First-principles data

germanium at the Σ9 (221)[1-10] symmetric tilt grain boundary in fcc rhodium, substituting for Rh 0.6 Å from the boundary plane, one solute atom per 0.87 nm²; DFT-r2SCAN (remark: this method missed its lab check); E_seg relative to a substitutional site in bulk Rh (negative if bound) -0.43 eV